Simulation summary

Within PBEsol, tetragonal iridium dioxide in P4<sub>2</sub>/mnm, tetragonal (biaxial ε<sub>∥</sub> = -1.5%, (001) plane) is found to have a strain perpendicular to the (001) plane of 0.988 %.

Within PBEsol, tetragonal cobalt distannide in I4/mcm, tetragonal (biaxial ε<sub>∥</sub> = -1.5%, (001) plane) is found to have a strain perpendicular to the (001) plane of 1.063 %.

Within PBEsol, Zr2Al in I4/mcm (+0.8% biaxial strain in the (001) plane) is found to have a strain perpendicular to the (001) plane of -1.057 %.

AlBN2 in P-4m2 (-3.6% biaxial strain in the (001) plane) was studied in LDA, where its strain perpendicular to the (001) plane equals 2.283 %.